First-principles data

Task: estimate the r2SCAN ΔSCF on r2SCAN+rVV10 geometries result for a surface Pt atom (bonded to H and 9 Pt; level with the adsorbate-free surface's top heavy atom; one of 2 alike) beside reacted SiH(NMe2)3 (split into C6H18N3Si (on Pt) and H (on Pt)) on bare Pt(111) surface (adsorbate coverage of 0.94 per nm²) (remark: its lab check passed, but had no case like this; other products may be lower).
Answer: BE(Pt 4f7/2) relative to the Fermi edge with single-line experimental calibration 70.90 eV, Pt 4f7/2 core-level shift with respect to the substrate line -0.16 eV, initial-state term of ΔEB(Pt 4f7/2) relative to the substrate line -0.38 eV and Pt 4f7/2 final-state shift vs. the substrate line 0.22 eV